crystal & space group & system & functional & net magnetic moment [μB per atom] & measured \\
\hline
MnHgSSe & P3m1, no. 156 & external pressure of 0.5 GPa & DFT (PBEsol) & 1.24 & - \\
MnFe$_{2}$Pt & P3m1, no. 156 & - & SCAN & 2.43 & - \\
Pd$_{2}$NiSn$_{2}$ & I4$_{1}$/amd, no. 141 & - & DFT (PBE) & 0.00 & - \\
MnTe & F-43m & at 3 GPa & PW91 & 2.41 & - \\
rhombohedral BiO6Sc2Ti & R32 & at p = 2 GPa & DFT (PBE) & 0.08 & - \\
Ti$_{5}$Cr$_{2}$N$_{7}$ & C2/m, no. 12 & C2/m-ordered, unlike-pair fraction 48% & DFT (PBEsol) & 0.19 & - \\
VSe2 & - & sheet & DFT (PBE) & 0.33 & - \\
CoNi$_{3}$ & I4/mmm, no. 139 & - & DFT (PBEsol) & 0.89 & Co0.25Ni0.75 (alloy, Fm-3m): saturation moment per atom = 0.89 μB \\